DFT results

PBEsol on HSE06 geometries gives a N-on-B antisite defect (N_{B}) in c-boron nitride (charge +1, spin 1/2, about C3v symmetry, nucleus: N with 3 B at 1.51 Å, with the most spin) an isotropic ¹⁴N hfcc of 60.4 MHz, a ¹⁴N dipolar HFCC A_dip (A∥ = A_iso + 2A_dip) of 28.1 MHz, an e²Qq/h (¹⁴N) of 0.89 MHz and a Voronoi spin population of the atom of 0.496 electrons.
rev-vdW-DF2 gives the dissociation of adsorbed SiH2CH3 into adsorbed CH3 and SiH2 on Ni/Si-terminated NiSi(010) (lattice parameters b < a < c) (remark: not checked against measurements; a bond is so stretched that an adsorbate may be little more than its pieces) an energy of reaction with all species adsorbed separately of -0.46 eV.
HSE06 on r2SCAN geometries predicts that an O atom (bonded to 3 Ga; 3.46 Å from the defect) at an O vacancy (charge +2; the missing O was bonded to 2 Ga and 1 Zn; nearest metals Ga at 1.6 Å, Ga at 2.4 Å, Zn at 2.7 Å, Ga at 3.0 Å and Ga at 3.5 Å) in non-crystalline In–Ga–Zn oxide with [In]:[Ga]:[Zn] = 1:4:1 (remark: such values missed their lab check; a learned potential made the glass; includes a lasting rearrangement of the glass) has a ¹⁷O quadrupolar coupling constant C_Q of 6.28 MHz.
r2SCAN meta-GGA gives an O atom (bonded to 4 In at 2.11 to 2.49 Å) (the higher in coupling of 2 such) in amorphous In-Zn oxide (In:Zn = 5:1) (defect-free, quenched sample 5) (remark: such values missed their lab check; a learned potential made the glass) a ¹⁷O quadrupolar coupling constant C_Q of 2.96 MHz and an EFG tensor asymmetry of 0.30.
r2SCAN-D4/SMD//B3LYP-D4 gives the breaking of the germanium–germanium bond in GeH(GeH3)2-GeH3 (a molecular model of germanium) by the HF2⁻ anion with the NH4⁺ cation in water (extra explicit H2O: 3, etchant: 1 mol/L, preassociated, pathway: direct, no adduct) (remark: this method missed its lab check; the vibrations don't confirm a saddle) a Gibbs free energy change from the isolated reactants to the second transition state (hydrogen transfer) at 25 °C of 156.2 kJ mol⁻¹.
r2SCAN meta-GGA gives ruthenium metal (Fm-3m, #225) ((111) biaxial tension, equal in-plane strains, zero out-of-plane normal stress) (remark: run without spin, though a magnetic state lies lower at the highest stress) a lowest vibrational frequency of a small supercell biaxially strained by 2% (rigid translations removed, imaginary shown as negative) of 0.56 THz.
r2SCAN+rVV10 predicts that a shorted FeCAP made of (111)-oriented Pca21 Hf0.5Zr0.5O2 and Ru(0001) electrodes (6 cation planes thick, ordered alloy, hcp Ru strained to fit the film, abrupt single-domain model, polarization counted from cubic fluorite, with V in place of all the outermost cations and 1/2 O added for each outermost cation at its top interface, polarized toward the top interface, planes counted from the interface that the polarization points away from) (remark: not checked against measurements; the film became distorted at an interface) has a local cation–anion polar displacement normal to the interface at cation plane 1 of 0.18 Å, a local cation–anion polar displacement normal to the interface at cation plane 2 of 0.21 Å, a local cation–anion polar displacement normal to the interface at cation plane 3 of 0.20 Å, a local cation–anion polar displacement normal to the interface at cation plane 4 of 0.20 Å, a local cation–anion polar displacement normal to the interface at cation plane 5 of 0.22 Å and a local cation–anion polar displacement normal to the interface at cation plane 6 of 0.22 Å.
PBE0-D3(BJ)//ωB97X-D3(BJ) gives gaseous Cu(nacnac)(CNMe) (name: (N,N'-dimethyl-2,4-pentanediiminato)(methyl isocyanide)copper) (remark: not checked against measurements; the ion is at best metastable; a dipole-bound anion wouldn't show in this basis) an EA (adiabatic) of -0.08 eV.
HSE06 hybrid DFT predicts that a substitutional Sn atom (Sn_{Te}) in trigonal tellurium (remark: an unsure finite-size correction; spin-orbit coupling matters here, and is left out; may be too deep; a charge may not be stable; this method missed its lab check) has a (-/0) level relative to the valence band maximum of 0.10 eV, a (-/0) level's depth below the conduction band minimum of 0.52 eV and a (2-/-) level's depth below the conduction band minimum of 0.42 eV.
DD-RSH-CAM predicts that Bi on S's site in Ge4Se3S (P-1) (an ordered alloy) has a shortest Bi–Ge separation, defect charge +1 of 2.79 Å, an off-centre displacement of the Bi atom at charge +1 of 0.44 Å, a shortest Bi–Ge separation, defect charge 0 of 2.78 Å, an off-centre displacement of the Bi atom at charge 0 of 0.18 Å, a shortest Bi–Ge separation, defect charge -1 of 2.77 Å and an off-centre displacement of the Bi atom at charge -1 of 0.25 Å.
transition-state theory on PBEsol predicts that a single Sn adatom on Hf(0001) (remark: the same calculation in r2SCAN+rVV10 missed its lab check on barriers; only a scale, as the barrier is under 3 kT) has a surface-diffusion hop rate per path, lowest-barrier direction, 400 °C of 9.7e+10 s⁻¹.
rev-vdW-DF2 predicts that the band of the Si-Si stretch of Si bonded to three C and Si (mixed with the motion of the slab's own bonds; one mode per cell) at the reacting site after the step SiMe3(NMe2) → SiMe3* + NMe2* on pristine Si(100) in the p(2×2) asymmetric-dimer structure (cell covering 1.2 square nanometres) (remark: the product may have lower forms) has a harmonic vibrational frequency of 442 cm-1.
optB88-vdW//rev-vdW-DF2 predicts that the reaction Si3H8* → SiH3SiH2SiH2* + H* on Si-terminated PtSi(011) (axes b < a < c) precovered with 3.8 CH3 per nm² (1.58 nm² of surface per periodic cell) (remark: the same calculation in rev-vdW-DF2 missed its lab check on clean surfaces' barriers) has an intrinsic activation energy of the surface step, from the adsorbed reactant of 0.49 eV, a reverse barrier height, Eb,rev, from products at infinite separation on the surface of 1.76 eV and an ETS(covered) − ETS(clean), both relative to the gas phase of 0.03 eV.
PBEsol on HSE06 geometries predicts that the Mg-B pair (Mg_{Si}–B_{Si}) in 4H-silicon carbide (P63mc, #186) (4H polytype, charge -1, spin 1, on the quasi-cubic site of Si and the quasi-cubic site of Si, about C1 symmetry, nucleus: Si with 4 C at 1.88 to 1.90 Å, 1.88 Å from the atom with the most spin) (remark: the ground state is unsure; the isotropic part lacks core polarization) has a ²⁹Si isotropic hyperfine coupling constant of 11.9 MHz and an anisotropic ²⁹Si hyperfine constant b (A∥ = a + 2b) of -0.76 MHz.
LC-ωPBE-D3(BJ)/SMD//B3LYP-D4 gives the aqueous cleavage of the Si-O bond of Si(OH)3-OB(OH)3⁻ (a cluster model of borosilicate glass) by water (helped by NH3) (3 further explicit waters, etchant at 1 mol/L, an alternative to the lowest path found, associative path) (remark: this method missed its lab check) a Gibbs energy of activation at 25 °C taken as the largest increase from the reactants or any preceding minimum of 71.0 kJ mol⁻¹.
r2SCAN+rVV10 gives the etch step *Ga + *PH2 + HCl(g) → *Ga-Cl + PH3(g) (HCl turning PH2 into PH3; once the site has reacted with 2 HCl) on bare GaP(110) (1.25 nm² cell) (remark: not checked against measurements; a better way to the gas may need less) a ΔE_des of the gaseous product of 1.02 eV.